Calculated properties

C incorporated on the N sublattice complexed with Ca incorporated on the Al sublattice in aluminum nitride (charge +1, spin 1/2, about Cs symmetry, nucleus: N with 3 Al at 1.90 to 1.94 Å and 1 Ca at 2.23 Å, with the most spin) was studied in PBEsol on HSE06 geometries (remark: this charge is never the stable one), where its ¹⁴N isotropic hyperfine coupling constant equals 13.9 MHz, its axial part b of the ¹⁴N hyperfine interaction (A∥ = a_iso + 2b) equals 24.5 MHz, its ¹⁴N quadrupole coupling constant e²qQ/h equals 3.21 MHz and its Voronoi atomic spin population ρ equals 0.522 electrons.